r²SCAN predicts that Sb-site-doped InSb (F-43m) with 9.0×10²⁰ C atoms per cm³ (6.25% of that sublattice) (neutral dopants periodically arranged on sites of -43m symmetry, undoped lattice constants from r2SCAN+rVV10) (remark: not checked against measurements) has an average distance from C to its nearest neighbors of 2.264 Å, a C off-center displacement of 0.00 Å and a ⟨dNN⟩ of the replaced atom in the pure host of 2.824 Å.